[HSE06 on r²SCAN geometries] InGaZnO4 with an amorphous structure, In atom (neighbours O at 2.04, 2.04, 2.12 and 2.15 Å; nearest metal Ga at 2.94 Å; 2.48 Å from the defect) at an O vacancy (charge +2; the missing O was bonded to 2 In and 2 Zn; nearest metals Zn at 2.0 Å, In at 2.2 Å, In at 2.5 Å, Zn at 2.6 Å and Ga at 3.1 Å) (remark: such values missed their lab check, which had only other elements; a learned potential made the glass; includes a lasting rearrangement of the glass): quadrupole coupling C_Q of ¹¹⁵In = -222 MHz, field-gradient asymmetry η = 0.83